{"formula": "Rh(CH2CHCH)(CO)2 on the (100) surface of rhodium", "xc": "rev-vdW-DF2", "remark": "this method missed its lab check", "formation energy ΔEf with respect to solid rhodium and gaseous CH4, H2O and H2 [eV]": 4.23}
{"formula": "CH3O adsorbed on Ir(211) precovered with 1.8 CH2CHCH2 per nm²", "case": "1.09 nm² cell", "xc": "r²SCAN+rVV10//rev-vdW-DF2", "remark": "the same calculation in rev-vdW-DF2 missed its lab check on clean surfaces", "formation energy relative to CH4(g), H2O(g) and H2(g) [eV]": 0.40, "adsorption energy difference from the bare surface (positive if weaker) [eV]": 0.19}
{"formula": "F at an interstitial site in amorphous In-Zn oxide (In:Zn = 1:2 at. ratio)", "case": "at a site where it rests at charge -1 as a fluoride ion, with F bonded to In at 2.21 Å, In at 2.23 Å, Zn at 2.33 Å, Fermi level at the conduction band minimum, against ½F2", "xc": "HSE06 (relaxed in HSE06)", "remark": "a learned potential made the glass; not checked against measurements; one site in one model", "defect formation energy, q = -1 [eV]": -2.97}
{"formula": "Ga on Si's site near the interface of SiO2 on the polar faces of GaN", "case": "5.9 Å into the amorphous SiO2 from interface 1, the Ga face, (0001), of GaN against SiO2, at a site bonded to 4 O, Fermi level at the VBM of GaN, against α-Ga and Si", "xc": "HSE06", "remark": "one site in one model; a hybrid's energy for a metal is a doubtful reference; not checked against measurements", "formation energy (q = 0) [eV]": 5.95, "formation energy (q = -1) [eV]": 6.22}
{"formula": "NiCl adsorbed on Si-terminated NiSi2(111) precovered with 8.7 Cl per nm²", "case": "1.15 nm² cell", "xc": "rev-vdW-DF2", "remark": "this method missed its lab check on clean surfaces; the surface itself rearranges; the layer rearranges into a higher form than its reference, and a lower one may exist", "formation energy E_f with respect to solid nickel and gaseous HCl and H2 [eV]": 0.11, "adsorption energy difference from the bare surface (positive if weaker) [eV]": 1.46}
{"formula": "interstitial H near the HfO2/GaAs(110) interface", "case": "0.2 Å into the GaAs from interface 2, the lower (110) face of GaAs against HfO2, bonded to 1 O at charge +1, bonded to 2 Hf at charge -1, Fermi level at the VBM of GaAs, against H2 molecules", "xc": "r2SCAN", "remark": "one site in one model; not checked against measurements", "formation energy (q = +1) [eV]": 0.31, "formation energy (q = 0) [eV]": 1.42}
{"formula": "atomic H adsorbed on Al/Sc-terminated Al3Sc(111) precovered with 8.6 CH3 per nm²", "case": "1.16 nm² cell", "xc": "rev-vdW-DF2", "remark": "this method missed its lab check on clean surfaces", "formation energy relative to H2(g) [eV]": -0.30, "adsorption energy difference from the bare surface (positive if weaker) [eV]": 0.13}
{"formula": "CC(O)O on the (111) surface of platinum", "xc": "optB88-vdW//rev-vdW-DF2", "remark": "the same calculation in rev-vdW-DF2 missed its lab check", "formation energy relative to CH4(g), H2O(g) and H2(g) [eV]": 3.92}